## F-for-O substitution in amorphous In-Ga oxide with 3 In to every 1 Ga
HISS results
remark: a learned potential made the glass; not checked against measurements; the sites that gave a value needn't be typical; some of the neutral vacancies are shallow in r2SCAN, and may ionise in a larger cell
standard deviation over sites of the Fermi level, counted upwards from the conduction band minimum, at which the ion takes two electrons and parts into a neutral O vacancy and a distant ion (charge +1): 0.22 eV

## Cl_O in amorphous In-Ga-Zn-O (In:Ga:Zn = 1:3:6)
DD-PBE0 results
remark: a learned potential made the glass; not checked against measurements; some of the neutral vacancies are shallow in r2SCAN, and may ionise in a larger cell
standard deviation over sites of the Fermi level, counted upwards from the conduction band minimum, at which the ion takes two electrons and parts into a neutral O vacancy and a distant ion (charge +1): 0.37 eV